Q: What does r2SCAN meta-GGA give for an In atom (neighbours O at 2.13, 2.13, 2.21, 2.21, 2.27 and 2.32 Å; nearest metal Ga at 3.04 Å; 3.41 Å from the defect) at an O vacancy (charge +1; the missing O was bonded to 1 In, 1 Ga and 1 Zn; nearest metals Ga at 1.9 Å, Zn at 2.0 Å, In at 2.6 Å, In at 3.1 Å and Ga at 3.4 Å) in amorphous In-Ga-Zn oxide (In:Ga:Zn = 1:2:1) (remark: a learned potential made the glass; this form is never the stable one in HSE06)?
A: The s-orbital spin population in the atom's PAW sphere is 0.002 electrons, the p-orbital spin population in the atom's PAW sphere is -0.001 electrons and the d-projected spin population within the atomic PAW sphere is 0.000 electrons.

Q: What does LAK on r2SCAN geometries give for a Zn atom (neighbours O at 1.92, 1.95 and 1.96 Å; nearest metal Zn at 2.53 Å; 2.18 Å from the defect) with the most spin in its sphere at an O vacancy (charge +1; the missing O was bonded to 5 Zn; nearest metals Zn at 2.2 Å, Zn at 2.2 Å, Zn at 2.3 Å, Zn at 2.4 Å and Zn at 2.7 Å) in amorphous GaZnO_x (Ga/Zn = 1/5) (remark: a learned potential made the glass; it may ionize in a larger cell; this form is never the stable one in HSE06)?
A: The s-orbital spin population in the atom's PAW sphere is 0.055 electrons, the p-orbital spin population in the atom's PAW sphere is 0.052 electrons and the d-projected spin population within the atomic PAW sphere is 0.007 electrons.

Q: What does HSE06 on r2SCAN geometries give for an In atom (neighbours O at 2.17, 2.19, 2.20, 2.21, 2.23 and 2.32 Å; nearest metal Zn at 3.09 Å; 6.02 Å from the defect) at an O vacancy (charge +1; the missing O was bonded to 1 In and 3 Zn; nearest metals In at 2.2 Å, Zn at 2.4 Å, Zn at 2.5 Å, Zn at 2.6 Å and Zn at 3.3 Å) in amorphous InZnO_x (In/Zn = 1/2) (remark: a learned potential made the glass; the structure isn't a minimum in HSE06; it may ionize in a larger cell; this form is never the stable one in HSE06)?
A: The s-orbital spin population in the atom's PAW sphere is 0.001 electrons, the p-orbital spin population in the atom's PAW sphere is 0.001 electrons and the d-projected spin population within the atomic PAW sphere is 0.000 electrons.

Task: estimate the HSE06 on r2SCAN geometries result for an O atom (neighbours Ga at 1.83 Å (which has 2 O), Ga at 1.86 Å (4 O), Ga at 1.93 Å (5 O); 2.95 Å from the defect) at an O vacancy holding one H (charge 0; as H on metal; the missing O was bonded to 2 Ga and 1 Zn; nearest metals Ga at 1.6 Å, Ga at 1.9 Å, Zn at 2.5 Å, Zn at 3.0 Å and Zn at 3.3 Å) in amorphous GaZnO_x (Ga/Zn = 1/1) (remark: a learned potential made the glass; this form is never the stable one in HSE06).
Answer: s-orbital spin population in the atom's PAW sphere 0.005 electrons and p-orbital spin population in the atom's PAW sphere 0.062 electrons

Task: estimate the HSE06 on r2SCAN geometries result for a Zn atom (neighbours O at 1.91, 1.91 and 2.10 Å; nearest metal Zn at 2.77 Å; 2.08 Å from the defect) with the most spin in its sphere at an O vacancy (charge +1; the missing O was bonded to 4 Zn; nearest metals Zn at 1.8 Å, Zn at 2.0 Å, Zn at 2.1 Å, Ga at 2.9 Å and Zn at 3.0 Å) in amorphous Ga-Zn oxide (Ga:Zn = 1:2) (remark: a learned potential made the glass; this form is never the stable one in HSE06).
Answer: s-orbital spin population in the atom's PAW sphere 0.045 electrons, p-orbital spin population in the atom's PAW sphere 0.049 electrons and d-projected spin population within the atomic PAW sphere 0.005 electrons

Task: estimate the LAK on r2SCAN geometries result for an O atom (neighbours Ga at 1.80 Å (which has 4 O), Zn at 1.93 Å (4 O), In at 2.15 Å (4 O); 3.04 Å from the defect) at an O vacancy (charge +1; the missing O was bonded to 2 In, 1 Ga and 1 Zn; nearest metals In at 2.0 Å, Zn at 2.2 Å, Ga at 2.3 Å, In at 2.8 Å and Zn at 3.2 Å) in InGaZnO4 (amorphous) (remark: a learned potential made the glass; it may ionize in a larger cell; this form is never the stable one in HSE06).
Answer: s-orbital spin population in the atom's PAW sphere 0.008 electrons and p-orbital spin population in the atom's PAW sphere 0.054 electrons

Q: What does HSE06 on r2SCAN geometries give for an O atom (neighbours Ga at 1.86 Å (which has 4 O), Ga at 1.87 Å (4 O), Ga at 1.88 Å (3 O); 3.61 Å from the defect) at an O vacancy holding one H (charge 0; as H on metal; the missing O was bonded to 1 In, 1 Ga and 1 Zn; nearest metals In at 1.9 Å, Zn at 2.1 Å, Ga at 2.3 Å, In at 3.3 Å and In at 3.4 Å) in amorphous multicomponent oxide with In, Ga and Zn cations in a mole ratio of 2:3:1 (remark: a learned potential made the glass; it may ionize in a larger cell; this form is never the stable one in HSE06)?
A: The s-orbital spin population in the atom's PAW sphere is 0.006 electrons and the p-orbital spin population in the atom's PAW sphere is 0.036 electrons.

Q: What does r2SCAN meta-GGA give for an O atom (neighbours Zn at 1.88 Å (which has 4 O), Zn at 2.04 Å (4 O), In at 2.24 Å (6 O), In at 2.25 Å (5 O); 2.37 Å from the defect) at interstitial H (charge 0; as H on metal; nearest metals Zn at 1.8 Å, Zn at 2.0 Å, In at 2.3 Å, In at 3.0 Å and Zn at 3.1 Å) in amorphous InZnO_x (In/Zn = 1/3) (remark: a learned potential made the glass; the structure isn't a minimum in HSE06; this form is never the stable one in HSE06)?
A: The s-orbital spin population in the atom's PAW sphere is 0.004 electrons and the p-orbital spin population in the atom's PAW sphere is 0.070 electrons.

Q: What does HSE06 on r2SCAN geometries give for an O atom (neighbours Ga at 1.91 Å (which has 3 O), Ga at 1.92 Å (4 O), Zn at 2.05 Å (6 O), Zn at 2.06 Å (4 O); 3.07 Å from the defect) at an O vacancy holding one H (charge 0; as H on metal; the missing O was bonded to 3 In and 1 Ga; nearest metals Ga at 1.8 Å, In at 2.4 Å, In at 2.5 Å, In at 2.6 Å and Ga at 3.4 Å) in amorphous multicomponent oxide with In, Ga and Zn cations in a mole ratio of 2:1:2 (remark: a learned potential made the glass; it may ionize in a larger cell; this form is never the stable one in HSE06)?
A: The s-orbital spin population in the atom's PAW sphere is 0.006 electrons and the p-orbital spin population in the atom's PAW sphere is 0.044 electrons.

Q: What does LAK on r2SCAN geometries give for an O atom (neighbours Zn at 1.96 Å (which has 4 O), Zn at 2.13 Å (4 O), In at 2.17 Å (5 O), In at 2.30 Å (4 O); 2.91 Å from the defect) at an O vacancy holding one H (charge 0; as H on metal; the missing O was bonded to 2 In and 2 Zn; nearest metals In at 1.8 Å, In at 2.0 Å, In at 2.5 Å, Zn at 2.5 Å and Zn at 2.8 Å) in amorphous multicomponent oxide with In, Ga and Zn cations in a mole ratio of 5:1:6 (remark: a learned potential made the glass; it may ionize in a larger cell; this form is never the stable one in HSE06)?
A: The s-orbital spin population in the atom's PAW sphere is 0.007 electrons and the p-orbital spin population in the atom's PAW sphere is 0.051 electrons.

Q: What does r2SCAN meta-GGA give for an In atom (neighbours O at 2.08, 2.16, 2.20, 2.25, 2.26 and 2.30 Å; nearest metal In at 3.09 Å; 4.39 Å from the defect) at an O vacancy holding two H (charge +1; as H2; the missing O was bonded to 2 In, 1 Ga and 1 Zn; nearest metals Ga at 2.0 Å, Zn at 2.6 Å, In at 2.8 Å, In at 3.1 Å and In at 3.6 Å) in amorphous multicomponent oxide with In, Ga and Zn cations in a mole ratio of 3:2:1 (remark: a learned potential made the glass; it may ionize in a larger cell; this form is never the stable one in HSE06)?
A: The s-orbital spin population in the atom's PAW sphere is 0.002 electrons, the p-orbital spin population in the atom's PAW sphere is 0.001 electrons and the d-projected spin population within the atomic PAW sphere is 0.001 electrons.

Task: estimate the HSE06 on r2SCAN geometries result for an O atom (neighbours Ga at 1.84 Å (which has 4 O), In at 2.02 Å (3 O), In at 2.25 Å (5 O); 4.25 Å from the defect) at interstitial H (charge 0; as a hydroxyl; nearest metals Ga at 2.4 Å, Ga at 2.6 Å, In at 2.7 Å, In at 2.8 Å and Ga at 2.8 Å) in amorphous In-Ga oxide (In:Ga = 1:1) (remark: a learned potential made the glass; this form is never the stable one in HSE06).
Answer: s-orbital spin population in the atom's PAW sphere 0.005 electrons and p-orbital spin population in the atom's PAW sphere 0.049 electrons